First-principles data

TASK on r2SCAN+rVV10 geometries predicts that a shorted capacitor of polar (Pca21) ZrO2 (001) between Ti-ended TiN(111) electrodes (8 cation planes thick, rock-salt TiN strained to fit the film, abrupt single-domain model, polarization counted from cubic fluorite, with 1 O added for each outermost cation at its top interface, polarized away from the top interface) (remark: not checked against measurements) has an out-of-plane electric field in the film (negative when opposite to the polarization) of -5.3 MV/cm.
PBEsol predicts that the band of the antisymmetric N-C stretch of CH3 bonded to N (3 modes per cell) at the reacting site after the step Ge-O-H* + Hf(NMe2)4 → Ge-O-Hf(NMe2)3* + HNMe2 (earlier: GeCl4 binds at O-H and loses Cl as HCl, then H2O replaces the grafted group's Cl with OH, releasing HCl (three times)) on α-cristobalite SiO2(101) surface with 4.9 single silanol groups per nm² (cell area 1.6 nm²) (remark: the product may have lower forms) has an average length of the stretching bonds of 1.450 Å.
r2SCAN gives interstitial Ar diffusion in orthorhombic TiSi2 (space group Cmcm, No. 63) (Ar kicks out Si and occupies its site en route, highest-energy saddle for three-dimensional diffusion, (3 Ti + 4 Si)-coordinated Ar, host Si displaced off-site) a Bader charge on Ar of -0.47 e and an Ar Bader volume of 13.4 Å^3.
r2SCAN on HSE06 geometries gives Ru at the Ti position (RuTi) in antiferrodistortive SrTiO3 (charge 0, spin 1, about C1 symmetry, nucleus: Ru with 6 O at 1.90 to 2.01 Å, part of the defect and with the most spin) (remark: transition-metal guests' couplings missed their lab check; some of the distortion may be the host's own; the orbital term is left out, and may be large) a one third of the trace of the ¹⁰¹Ru hyperfine tensor of 72.0 MHz and a b(¹⁰¹Ru) [A∥ = a + 2b] of -15.2 MHz.
binary-encounter-Bethe (BEB) theory on G0W0 levels//ωB97X-D3(BJ) gives gaseous GeBrI2 (name: bromodiiodogermyl radical) (remark: not checked against measurements) a total ionisation cross section σ_ion for 70 eV electrons of 18.7 Å², a total ionisation cross section σ_ion for 100 eV electrons of 17.0 Å², a total ionisation cross section σ_ion for 200 eV electrons of 12.2 Å², a total ionisation cross section σ_ion for 500 eV electrons of 6.64 Å² and a total ionisation cross section σ_ion for 1000 eV electrons of 3.90 Å².
r2SCAN gives an O atom (bonded to 2 In and 1 Ga; 2.63 Å from the defect) at an O vacancy holding two H (charge +2; as one H on metal and a hydroxyl; the missing O was bonded to 3 In and 1 Ga; nearest metals In at 2.1 Å, In at 2.2 Å, Ga at 2.4 Å, In at 2.4 Å and Ga at 3.7 Å) in amorphous InGaZnO_x (In/Ga/Zn molar ratio 3/2/1) (remark: not checked against measurements; a learned potential made the glass; without the cell's charged background, about 0.2 eV higher per unit of positive charge; with the core hole its sign may differ) an initial-state O 1s core-level binding energy shift relative to the O average in the defect-free film of -0.44 eV and an O 1s BE shift (initial state only, same atom, defective minus pristine) of 0.18 eV.
PBEsol predicts that the band of the scissor of NH2 bonded to Hf and Si (mixed with the scissor of NH2 bonded to Hf; 3 modes per cell) at the reacting site before the step N-HfCl(NH2)2* + NH3 → N-Hf(NH2)3* + HCl (earlier: HfCl4 binds at N-H and loses Cl as HCl, then NH3 replaces the grafted group's Cl with NH2, releasing HCl (twice)) on (0001)-oriented β-Si3N4 with 6.0 NH2 and 6.0 NH surface species per nm² (cell area 1.5 nm²) (remark: not checked against measurements; rough, from few k-points) has a total in-plane IR intensity per cell (both components added) of 20 km/mol.
RPBE on rescaled r2SCAN geometries predicts that the C_i-H_i defect pair in cubic RuAl (space group Pm-3m, No. 221) (CsCl-type structure, 108-site supercell, separation 2.84 Å, 1 shared host neighbour, C with 2 Al and 4 Ru neighbours, H with 2 Ru and 2 Al neighbours) (remark: not checked against measurements) has a binding energy E_b (positive values indicate an attractive interaction) of -0.044 eV.
r2SCAN ΔSCF on r2SCAN+rVV10 geometries gives a C atom (in C12H29N3Ta; bonded to N and 3 C) of the adsorbed product of the step O-H* + Ta(NtBu)(NEt2)3 → O-Ta(NtBu)(NEt2)2* + HNEt2 on hydroxylated (001) surface of monoclinic HfO2 with 7.6 bridging OH groups per nm² (θ = 0.95 nm⁻²) (remark: not checked against measurements; the product may have lower forms) a core-level C 1s binding-energy shift (relative to C bonded to N and 3 C in gaseous Ta(NtBu)(NEt2)3) of -0.19 eV, an initial-state part of the C 1s shift (relative to C bonded to N and 3 C in gaseous Ta(NtBu)(NEt2)3) of 0.68 eV and a final-state (screening) part of the C 1s shift (relative to C bonded to N and 3 C in gaseous Ta(NtBu)(NEt2)3) of -0.87 eV.
PBEsol ΔSCF on r2SCAN+rVV10 geometries predicts that a surface Ga atom (bonded to 2 As, and to F and N of the adsorbate; 0.2 Å below the adsorbate-free surface's top heavy atom) beside reacted NF3 (split into FN (on As and Ga) and 2 × F (on Ga)) on bare GaAs(110) (coverage 0.74 per nm²) (remark: its lab check passed, but had no case like this; its calibration, in a metal, may not carry over; other products may be lower) has a Ga 2p3/2 core ionization energy (relative to the vacuum level of the surface with no adsorbate, calibrated using one experimental peak) of 1121.57 eV.
r2SCAN+rVV10 on r2SCAN geometries gives decohesion between adjacent (010) planes in monoclinic Ga2O3 (space group C2/m, No. 12) (β-gallia-type structure, axes b < c < a, β = 104°, a cut that shares one atomic plane's atoms between the two sides, with Ga and O outermost on both sides) (remark: not checked against measurements; a lower structure may be missing; may depend on the slab's thickness; the clean faces are a reconstruction, which may need heat to form) a relaxed cleavage energy (sum over both faces, 1×1 cell) of 3.63 J/m2.
PBEsol ΔSCF on r2SCAN geometries gives Mg at the B position neighboring S at the N position (MgB–SN) in cubic BN (space group F-43m, No. 216) (charge 0, atom: Mg with 6 N at 1.79 to 2.44 Å, 1 S at 2.16 Å and 3 B at 2.16 Å, part of the defect) (remark: such values missed their lab check, which had only other elements; the frozen core may make Mg's shifts 10 to 20% too large) a Mg 2p BE shift referenced to the magnesium-on-boron defect with charge -1 of 1.21 eV.
r2SCAN predicts that Bi on Al's site in Ga7AlAs8 (space group F-43m) (an ordered alloy) has a d_NN(Bi–As) at q = 0 of 2.76 Å and a displacement of Bi from the lattice site in charge state 0 of 0.25 Å.
transition-state theory with Eckart tunneling on r2SCAN-D4//ωB97X-D3(BJ) gives the bimolecular gas-phase insertion step SiCl2 + VOCl3 → VO(SiCl3)Cl2 (remark: the same calculation in ωB97M-V missed its lab check on rates; part of the path wasn't followed, so the barrier may be higher; overstated, as the saddle lies below the reactants; may be far slower at low pressure) a log10(k_∞/cm³ molecule⁻¹ s⁻¹) at 100 °C of -14.0, a log10(k_∞/cm³ molecule⁻¹ s⁻¹) at 200 °C of -14.1, a log10(k_∞/cm³ molecule⁻¹ s⁻¹) at 300 °C of -14.2 and a log10(k_∞/cm³ molecule⁻¹ s⁻¹) at 400 °C of -14.3.
RPBE//rev-vdW-DF2 predicts that HCHO adsorbed on Al-terminated D023-ZrAl3(110) (remark: the same calculation in rev-vdW-DF2 missed its lab check) has a binding energy to the surface (negative if bound) of -1.34 eV and a formation energy (gas-phase references: CH4, H2O, H2) of 1.03 eV.
r2SCAN gives an ordered alloy formed by replacing 1 out of every 16 Ru atoms with Pd in Ru (space group P63/mmc, No. 194) (Ru15Pd (P-6m2), uncharged cell, stretched in the [0001] direction with all other strains free to relax) (remark: run without spin, though a magnetic state lies lower at the highest stress) a transverse strain ε_⊥ orthogonal to [2-1-10] and the load under an applied tensile strain of 1% of -0.2 %, a transverse strain ε_⊥ orthogonal to [2-1-10] and the load under an applied tensile strain of 2.5% of -0.5 %, a transverse strain ε_⊥ orthogonal to [2-1-10] and the load under an applied tensile strain of 5% of -1.0 %, a transverse strain ε_⊥ orthogonal to [2-1-10] and the load under an applied tensile strain of 7.5% of -1.4 %, a transverse strain ε_⊥ orthogonal to [2-1-10] and the load under an applied tensile strain of 8.8% of -1.6 % and a transverse strain ε_⊥ orthogonal to [2-1-10] and the load under an applied tensile strain of 10% of -1.9 %.
DD-RSH-CAM predicts that Ba on Ti's site in tetragonal PbTiO3 (space group P4mm) (remark: a further charge may be stable) has a max. stable charge state q of 0.00 e and a lowest stable charge state of -2 e.
optB88-vdW on rev-vdW-DF2 geometries gives an ordered monolayer of the carboxylic acid C9H18O2 (R-COOH → RCOO* + ½ H2, R = octyl) on pristine (0001) facet of Ti (surface density 5.39 molecules per nm², 2 in each cell) (remark: not checked against measurements; r2SCAN+rVV10's magnetism here may be an artefact; a carboxylate has bent over, and binds through its carbon too; without spin, though the layer may be magnetic) a ΔE_rxn per molecule (vs uncoated surface + gas, negative if favourable) of -5.51 eV.
HSE06 gives O_i near the Al2O3/GaN(0001) interface (2.9 Å into a-Al2O3, interface 2 = N-face (000-1) GaN in contact with Al2O3, 2 Al + 1 O bonding in the 0 charge state, 4 Al bonding in the -2 charge state) (remark: one site in one model) a total spin magnetisation in charge state 0 of 0.00 Bohr magnetons, a shortest bond length of the O atom, to O, charge state 0 of 1.421 Å and a net atomic charge on the O atom from IAO population analysis, charge state 0 of -0.41 e.
HSE06 on r2SCAN+rVV10 geometries gives AlN with 25% cation-site Dy doping in the layered-hexagonal (h-BN-type) phase, layers held planar (stress-free, Al36Dy12N48 SQS supercell, one configuration) (remark: this method missed its lab check; 4f levels left out) a calculated bandgap (counting any defect levels) of 2.6 eV.
r2SCAN predicts that an O atom (bonded to 1 In and 2 Ga at 1.82 to 2.10 Å) in amorphous InGaZnO_x (In/Ga/Zn molar ratio 2/1/3) (defect-free quenched configuration #5) (remark: such values missed their lab check; a learned potential made the glass) has a nuclear quadrupole coupling constant C_Q of ¹⁷O of 3.79 MHz and an asymmetry η_Q of the quadrupole coupling tensor of 0.20.
r2SCAN+rVV10 predicts that one Ar atom on free-standing graphene with a four-atom hole (one C and its three neighbours) has a ΔZPE at the permeation transition state relative to the gas phase of 0.048 eV.
PBEsol ΔSCF on r2SCAN+rVV10 geometries predicts that a C atom (in C16H41N4Ta; bonded to 2 H, N and C; one of 6 alike) of reacted Ta(NtBu)(NEt2)3 (turned into C16H41N4Ta (with H2 from the slab, on O)) on amorphous Al2O3 with 7.2 OH per nm² (coverage 0.45 per nm²) (remark: its lab check passed, but had no case like this; one small patch, and a learned potential made the glass; the surface is metastable, as it has a lower form; other products may be lower) has a C 1s core ionization energy (relative to the vacuum level of the surface with no adsorbate, calibrated using one experimental peak) of 290.76 eV.
r2SCAN gives interstitial K diffusion in argutite (GeO2) (path: the lowest for long-range travel along one line, charge +1) (remark: not checked against measurements) an activation energy for migration under hydrostatic strain, volume change -1.5% of 0.272 eV, an activation energy for migration under hydrostatic strain, volume change +1.5% of 0.220 eV, an activation energy for migration under -2% biaxial strain in the (001) plane of 0.297 eV, an activation energy for migration under +2% biaxial strain in the (001) plane of 0.186 eV, a minimum hopping barrier among orientations at ε = -1% under uniaxial stress σ ∥ [100] of 0.226 eV and a minimum hopping barrier among orientations at ε = +1% under uniaxial stress σ ∥ [100] of 0.215 eV.